Calculated properties

crystal, system, functional, remark, result
elementary step Si2H6_ad → 2 SiH3_ad on Mo(110) with a Cl precoverage of 8.9 × 10¹⁴ atoms/cm², supercell area of 1.12 nm², harmonic transition-state theory on r2SCAN+rVV10//rev-vdW-DF2, "the same calculation in rev-vdW-DF2 missed its lab check on clean surfaces' barriers; the layer rearranges into a higher form than its reference, and a lower one may exist; only an estimate, as no saddle converged", "log10 of the reverse rate constant in s⁻¹ at 300 °C, per site at unit coverages 4.6; common logarithm of the reaction probability per surface collision from the gas phase at 300 °C, layer blocking not included -12.5"
dissociation step Mo(HCl)(NH)Cl3(ad) → Mo(NH)Cl3(ad) + HCl(ad) on β-Mo2N(001) with mixed Mo/N termination, -, harmonic transition-state theory on RPBE//rev-vdW-DF2, "the program warned about an electronic state; only an estimate, as no saddle converged", "log10 of the reverse rate constant in s⁻¹ at 300 °C, per site at unit coverages 11.2"
surface reaction HI_ads + Cl_ads → HCl_ads + I_ads on Ru(0001), -, harmonic transition-state theory on r2SCAN+rVV10//rev-vdW-DF2, the same calculation in rev-vdW-DF2 missed its lab check on barriers, "log10 of the reverse rate constant in s⁻¹ at 300 °C, per site at unit coverages 8.4"
dissociation of adsorbed cyclo[CH(SiI)CHCHCHCH] into adsorbed Cp and adsorbed SiI on Si-terminated C54-TiSi2(111), -, harmonic transition-state theory on RPBE//rev-vdW-DF2, the surface itself rearranges, "log10 of the reverse rate constant in s⁻¹ at 300 °C, per site at unit coverages 7.8"
the reaction Ta((CH3)3CN)(N(CH3)2)3* → Ta((CH3)3CN)(CH3NCH2)(N(CH3)2)2* + H* on Al-terminated Al3Ta(110), -, harmonic transition-state theory on RPBE//rev-vdW-DF2, "the barrier may be too low, as DFT didn't follow the whole path", "log10 of the reverse rate constant in s⁻¹ at 300 °C, per site at unit coverages 2.5; log10 of the probability of reaction per surface impingement from the gas at 300 °C -24.5"
SiHCH3(ads) → CH3(ads) + SiH(ads) on TaSi2(10-12) with Si termination, -, harmonic transition-state theory on rev-vdW-DF2, this method missed its lab check on barriers, "log10 of the reverse rate constant in s⁻¹ at 300 °C, per site at unit coverages 2.6"
the reaction Si2H6* → 2 SiH3* on Mo/Si-terminated tetragonal MoSi2(110), -, harmonic transition-state theory on optB88-vdW//rev-vdW-DF2, the same calculation in rev-vdW-DF2 missed its lab check on barriers; it probably has a faster way to split, "log10 of the reverse rate constant in s⁻¹ at 300 °C, per site at unit coverages 8.7; log10 of the probability of reaction per surface impingement from the gas at 300 °C 0.0"
*CO2 → *CO + *O on Rh(111) predosed with oxygen to 9.9 atoms nm⁻², supercell area of 1.01 nm², harmonic transition-state theory on RPBE//rev-vdW-DF2, "the layer rearranges into a higher form than its reference, and a lower one may exist; the search may have missed a lower arrangement of the layer", "log10 of the reverse rate constant in s⁻¹ at 300 °C, per site at unit coverages 5.0; common logarithm of the reaction probability per surface collision from the gas phase at 300 °C, layer blocking not included -29.3"
the reaction NH3* + F* → NH2* + HF* on W(110), -, harmonic transition-state theory on r2SCAN+rVV10//rev-vdW-DF2, the same calculation in rev-vdW-DF2 missed its lab check on barriers, "log10 of the reverse rate constant in s⁻¹ at 300 °C, per site at unit coverages 9.6"
CH3C(CH2)CH3 transfer from adsorbed Ti(CH3C(CH2)CH3)I3 to the Al-terminated Al3Ti(110) surface to leave adsorbed TiI3, -, harmonic transition-state theory on r2SCAN+rVV10//rev-vdW-DF2, the same calculation in rev-vdW-DF2 missed its lab check on barriers; the saddle has no imaginary mode on a rigid slab; may include the slab's own magnetism, "log10 of the reverse rate constant in s⁻¹ at 300 °C, per site at unit coverages 7.4"
reaction Co(tmeda)(C2H5)Cl* → Co(tmeda)(C2H4)Cl* + H* on Al/Co-terminated CoAl(110), tmeda: tetramethylethylenediamine, harmonic transition-state theory on RPBE//rev-vdW-DF2, a pose with a barely broken bond is lower; the program warned about an electronic state, "log10 of the reverse rate constant in s⁻¹ at 300 °C, per site at unit coverages 1.4"
copper–ligand bond scission Cu(CH3CH(CH2)NC(CH3)NCH(CH3)CH3)* → Cu* + CH3CH(CH2)NC(CH3)NCH(CH3)CH3* on Al-terminated θ-CuAl2(001), -, harmonic transition-state theory on RPBE//rev-vdW-DF2, the surface itself rearranges; the saddle has no imaginary mode on a rigid slab, "log10 of the reverse rate constant in s⁻¹ at 300 °C, per site at unit coverages 6.1"